the reaction Ru(acac)3* → Ru(CH3C(O)CHC(CH2)O)(acac)2* + H* on Ru(0001), acac: acetylacetonate by harmonic transition-state theory on r²SCAN+rVV10//rev-vdW-DF2 (remark: the same calculation in rev-vdW-DF2 missed its lab check on barriers; an adsorbed state has a lower form, perhaps behind a barrier) → log₁₀ of the forward rate constant k_f (s⁻¹) at 200 °C 13.0, log₁₀ of the forward rate constant k_f (s⁻¹) at 300 °C 13.1, log₁₀ of the forward rate constant k_f (s⁻¹) at 400 °C 13.1
surface dissociation AlH3(N(CH3)3)* → AlH3* + N(CH3)3* on IrAl(110) with Al/Ir termination by harmonic transition-state theory on RPBE//rev-vdW-DF2 (remark: it probably has a faster way to split) → log₁₀ of the forward rate constant k_f (s⁻¹) at 200 °C 6.5, log₁₀ of the forward rate constant k_f (s⁻¹) at 300 °C 7.8, log₁₀ of the forward rate constant k_f (s⁻¹) at 400 °C 8.6, log10 of the fraction of gas-phase collisions with the surface that lead to reaction at 300 °C 0.0